DFT results

We ran HISS on an N dangling bond (backed by two Si) near the interface of nitrided SiO2 on Si0.75Ge0.25(110) strained to Si (depth in Si₀.₇₅Ge₀.₂₅ = 0.2 Å, relative to interface 2) (remark: one site in one model; one charge is only metastable; the defect moves or rebonds away from this site; the same calculation in HSE06 failed its lab check on Si and SiC) and found that its transition level above valence band of Si0.75Ge0.25 (0/-1) is 1.38 eV.
When a Si vacancy near the pseudomorphic Si₀.₇₅Ge₀.₂₅/Si(001) interface (Si₀.₇₅Ge₀.₂₅ side of interface 1, depth 2.1 Å, 4 Si first neighbours) is calculated with HISS (remark: one site in one model; a nearby site is lower; a lower state of another sort isn't counted; the same calculation in HSE06 missed its lab check), the transition level above valence band of Si0.75Ge0.25 (+1/0) is 0.04 eV and the transition level above valence band of Si0.75Ge0.25 (0/-1) is 0.69 eV.